Task: estimate the r²SCAN+rVV10 result for Bi4MnS7 [C2/m, monoclinic].
Answer: Vzz at the Mn nucleus -5.65 ×10²¹ V/m², Mn quadrupolar asymmetry parameter ηQ 0.15, magnitude of CQ(Mn) 45.1 MHz and highest pure quadrupole resonance frequency of manganese 13.5 MHz

Q: What does r2SCAN meta-GGA give for Mg14ZnSb [Amm2, orthorhombic]?
A: The Vzz at the Zn nucleus is 3.31 ×10²¹ V/m², the Zn quadrupolar asymmetry parameter ηQ is 0.24, the magnitude of CQ(Zn) is 9.75 MHz, the highest pure quadrupole resonance frequency of zinc is 2.89 MHz, the Vzz at the Sb nucleus is 3.16 ×10²¹ V/m² and the Sb quadrupolar asymmetry parameter ηQ is 0.49.

Q: What does r2SCAN meta-GGA give for La6CrO12 [R-3, rhombohedral]?
A: The Vzz at the La nucleus is -21.0 ×10²¹ V/m², the La quadrupolar asymmetry parameter ηQ is 0.53, the magnitude of CQ(La) is 105 MHz, the highest pure quadrupole resonance frequency of lanthanum is 21.8 MHz, the Vzz at the Cr nucleus is 1.32 ×10²¹ V/m² and the Cr quadrupolar asymmetry parameter ηQ is 0.00.

Q: What does r2SCAN meta-GGA give for CuSc6S4 [Cmcm, orthorhombic]?
A: The Vzz at the Cu nucleus is -3.19 ×10²¹ V/m², the Cu quadrupolar asymmetry parameter ηQ is 0.07, the magnitude of CQ(Cu) is 17.0 MHz and the highest pure quadrupole resonance frequency of copper is 8.50 MHz.

Q: What does r²SCAN+rVV10 give for CuN2F2 [C2/m, monoclinic]?
A: The Vzz at the Cu nucleus is -18.8 ×10²¹ V/m², the Cu quadrupolar asymmetry parameter ηQ is 0.21, the magnitude of CQ(Cu) is 100 MHz, the highest pure quadrupole resonance frequency of copper is 50.4 MHz, the Vzz at the N nucleus is -11.4 ×10²¹ V/m² and the N quadrupolar asymmetry parameter ηQ is 0.01.

Task: estimate the r2SCAN meta-GGA result for CaMgAu5 [I-4m2, tetragonal].
Answer: Vzz at the Ca nucleus 0.52 ×10²¹ V/m², Ca quadrupolar asymmetry parameter ηQ 0.00, magnitude of CQ(Ca) 0.517 MHz, highest pure quadrupole resonance frequency of calcium 0.111 MHz, Vzz at the Mg nucleus -1.20 ×10²¹ V/m² and Mg quadrupolar asymmetry parameter ηQ 0.00

Q: What does r²SCAN+rVV10 give for CsRbGeSeS2 [C2/m, monoclinic]?
A: The Vzz at the Se nucleus is 39.2 ×10²¹ V/m² and the Se quadrupolar asymmetry parameter ηQ is 0.09.

Task: estimate the r2SCAN meta-GGA result for Ag3ZnF8 [Cm, monoclinic].
Answer: Vzz at the Zn nucleus 3.56 ×10²¹ V/m², Zn quadrupolar asymmetry parameter ηQ 0.97, magnitude of CQ(Zn) 10.5 MHz and highest pure quadrupole resonance frequency of zinc 2.79 MHz

Task: estimate the r²SCAN+rVV10 result for GdInI [P-3m1, trigonal].
Answer: Vzz at the Gd nucleus 2.70 ×10²¹ V/m², Gd quadrupolar asymmetry parameter ηQ 0.07, magnitude of CQ(Gd) 82.8 MHz, highest pure quadrupole resonance frequency of gadolinium 41.4 MHz, Vzz at the In nucleus -0.70 ×10²¹ V/m² and In quadrupolar asymmetry parameter ηQ 0.47

Task: estimate the r2SCAN meta-GGA result for Ca2Pd4Al3 [Cmce, orthorhombic].
Answer: Vzz at the Ca nucleus 0.77 ×10²¹ V/m², Ca quadrupolar asymmetry parameter ηQ 0.53, magnitude of CQ(Ca) 0.757 MHz and highest pure quadrupole resonance frequency of calcium 0.157 MHz

Task: estimate the r2SCAN meta-GGA result for LaNi6In6 [Immm, orthorhombic].
Answer: Vzz at the La nucleus -5.61 ×10²¹ V/m², La quadrupolar asymmetry parameter ηQ 0.59, magnitude of CQ(La) 27.9 MHz and highest pure quadrupole resonance frequency of lanthanum 5.77 MHz

Q: What does r2SCAN meta-GGA give for AgPtAuF6 [P-31c, trigonal]?
A: The Vzz at the Ag nucleus is 5.64 ×10²¹ V/m², the Ag quadrupolar asymmetry parameter ηQ is 0.00, the Vzz at the F nucleus is 20.4 ×10²¹ V/m² and the F quadrupolar asymmetry parameter ηQ is 0.30.

Q: What does r²SCAN+rVV10 give for KNaCl2 [R-3m, rhombohedral]?
A: The Vzz at the K nucleus is -1.11 ×10²¹ V/m², the K quadrupolar asymmetry parameter ηQ is 0.00, the magnitude of CQ(K) is 1.61 MHz, the highest pure quadrupole resonance frequency of potassium is 0.806 MHz, the Vzz at the Na nucleus is 0.26 ×10²¹ V/m² and the Na quadrupolar asymmetry parameter ηQ is 0.00.

Task: estimate the r2SCAN meta-GGA result for Y2CuAg [P4/mmm, tetragonal].
Answer: Vzz at the Ag nucleus 0.36 ×10²¹ V/m² and Ag quadrupolar asymmetry parameter ηQ 0.00

Q: What does r2SCAN meta-GGA give for strontium titanium trioxide (SrTiO3) [R-3, rhombohedral]?
A: The Vzz at the Sr nucleus is 1.02 ×10²¹ V/m², the Sr quadrupolar asymmetry parameter ηQ is 0.00, the magnitude of CQ(Sr) is 7.49 MHz, the highest pure quadrupole resonance frequency of strontium is 1.25 MHz, the Vzz at the Ti nucleus is -0.131 ×10²¹ V/m² and the Ti quadrupolar asymmetry parameter ηQ is 0.00.

Q: What does r2SCAN meta-GGA give for Sc2Pt4GaSi3 [P-4m2, tetragonal]?
A: The Vzz at the Sc nucleus is 2.77 ×10²¹ V/m², the Sc quadrupolar asymmetry parameter ηQ is 0.14, the magnitude of CQ(Sc) is 14.7 MHz, the highest pure quadrupole resonance frequency of scandium is 3.15 MHz, the Vzz at the Ga nucleus is -3.29 ×10²¹ V/m² and the Ga quadrupolar asymmetry parameter ηQ is 0.00.

Task: estimate the r2SCAN meta-GGA result for Zr3RhCu2 [Cmmm].
Answer: Vzz at the Rh nucleus -3.09 ×10²¹ V/m², Rh quadrupolar asymmetry parameter ηQ 0.79, Vzz at the Cu nucleus -0.62 ×10²¹ V/m², Cu quadrupolar asymmetry parameter ηQ 0.03, magnitude of CQ(Cu) 3.30 MHz and highest pure quadrupole resonance frequency of copper 1.65 MHz

Q: What does r2SCAN meta-GGA give for Ca2BiF2 [I4/mmm, tetragonal]?
A: The Vzz at the Ca nucleus is 0.00 ×10²¹ V/m², the Vzz at the Bi nucleus is -74.9 ×10²¹ V/m², the Bi quadrupolar asymmetry parameter ηQ is 0.00, the magnitude of CQ(Bi) is 765 MHz, the highest pure quadrupole resonance frequency of bismuth is 127 MHz and the Vzz at the F nucleus is 0.98 ×10²¹ V/m².

Q: What does r2SCAN meta-GGA give for Ti8Ni3Ru [P4/mmm, tetragonal]?
A: The Vzz at the Ru nucleus is 1.43 ×10²¹ V/m², the Ru quadrupolar asymmetry parameter ηQ is 0.00, the magnitude of CQ(Ru) is 15.9 MHz and the highest pure quadrupole resonance frequency of ruthenium is 4.78 MHz.

Task: estimate the r2SCAN meta-GGA result for W2MoAl4Ge2 [C2].
Answer: Vzz at the Ge nucleus -6.03 ×10²¹ V/m², Ge quadrupolar asymmetry parameter ηQ 0.24, magnitude of CQ(Ge) 28.6 MHz and highest pure quadrupole resonance frequency of germanium 4.74 MHz

Task: estimate the r²SCAN+rVV10 result for C20H12Cl2HgN2 [P2/c, monoclinic].
Answer: Vzz at the N nucleus -6.88 ×10²¹ V/m², N quadrupolar asymmetry parameter ηQ 0.20, magnitude of CQ(N) 3.40 MHz, highest pure quadrupole resonance frequency of nitrogen 2.72 MHz, Vzz at the Cl nucleus 19.2 ×10²¹ V/m² and Cl quadrupolar asymmetry parameter ηQ 0.03

Q: What does r²SCAN+U give for BaCrSbO6 [P312, trigonal]?
A: The Vzz at the Ba nucleus is -4.53 ×10²¹ V/m², the Ba quadrupolar asymmetry parameter ηQ is 0.01, the magnitude of CQ(Ba) is 25.8 MHz, the highest pure quadrupole resonance frequency of barium is 12.9 MHz, the Vzz at the Cr nucleus is -12.3 ×10²¹ V/m² and the Cr quadrupolar asymmetry parameter ηQ is 0.02.

Task: estimate the r²SCAN+rVV10 result for Rb2TcCl4F2 [C2/m].
Answer: Vzz at the F nucleus 11.1 ×10²¹ V/m² and F quadrupolar asymmetry parameter ηQ 0.15

Q: What does r²SCAN+rVV10 give for SrNiSb [P63/mmc]?
A: The Vzz at the Sr nucleus is -2.55 ×10²¹ V/m², the Sr quadrupolar asymmetry parameter ηQ is 0.00, the magnitude of CQ(Sr) is 18.8 MHz, the highest pure quadrupole resonance frequency of strontium is 3.13 MHz, the Vzz at the Ni nucleus is 0.71 ×10²¹ V/m² and the Ni quadrupolar asymmetry parameter ηQ is 0.00.

Q: What does r2SCAN meta-GGA give for Ba2Pd3InSn4 [P-4m2, tetragonal]?
A: The Vzz at the Ba nucleus is 4.32 ×10²¹ V/m², the Ba quadrupolar asymmetry parameter ηQ is 0.89, the magnitude of CQ(Ba) is 24.7 MHz, the highest pure quadrupole resonance frequency of barium is 13.9 MHz, the Vzz at the In nucleus is -6.77 ×10²¹ V/m² and the In quadrupolar asymmetry parameter ηQ is 0.00.

Task: estimate the r²SCAN+U result for NaPu4O12 [P-1].
Answer: Vzz at the Na nucleus 1.29 ×10²¹ V/m², Na quadrupolar asymmetry parameter ηQ 0.91, magnitude of CQ(Na) 3.24 MHz and highest pure quadrupole resonance frequency of sodium 1.83 MHz

Q: What does r2SCAN meta-GGA give for CaMnOSe [Cmc21, orthorhombic]?
A: The Vzz at the Se nucleus is -4.36 ×10²¹ V/m² and the Se quadrupolar asymmetry parameter ηQ is 0.63.

Task: estimate the r2SCAN meta-GGA result for CeVO4Cl [C2/m, monoclinic].
Answer: Vzz at the Cl nucleus -4.57 ×10²¹ V/m², Cl quadrupolar asymmetry parameter ηQ 0.98, magnitude of CQ(Cl) 9.02 MHz and highest pure quadrupole resonance frequency of chlorine 5.19 MHz

Task: estimate the r2SCAN meta-GGA result for Ca2Au15Sb2 [R-3m].
Answer: Vzz at the Ca nucleus 2.14 ×10²¹ V/m², Ca quadrupolar asymmetry parameter ηQ 0.00, magnitude of CQ(Ca) 2.11 MHz, highest pure quadrupole resonance frequency of calcium 0.452 MHz, Vzz at the Sb nucleus -2.19 ×10²¹ V/m² and Sb quadrupolar asymmetry parameter ηQ 0.00

Task: estimate the r2SCAN meta-GGA result for Au2AgSb [Pmc21].
Answer: Vzz at the Ag nucleus 5.37 ×10²¹ V/m², Ag quadrupolar asymmetry parameter ηQ 0.64, Vzz at the Sb nucleus -3.41 ×10²¹ V/m², Sb quadrupolar asymmetry parameter ηQ 0.60, magnitude of CQ(Sb) 44.8 MHz and highest pure quadrupole resonance frequency of antimony 12.7 MHz

Q: What does r2SCAN meta-GGA give for Sc4Pt2AgAu [R-3m, rhombohedral]?
A: The Vzz at the Ag nucleus is -1.03 ×10²¹ V/m² and the Ag quadrupolar asymmetry parameter ηQ is 0.00.

Q: What does r²SCAN+rVV10 give for NaBr11 [P-1, triclinic]?
A: The Vzz at the Na nucleus is -0.27 ×10²¹ V/m², the Na quadrupolar asymmetry parameter ηQ is 0.37, the magnitude of CQ(Na) is 0.690 MHz and the highest pure quadrupole resonance frequency of sodium is 0.353 MHz.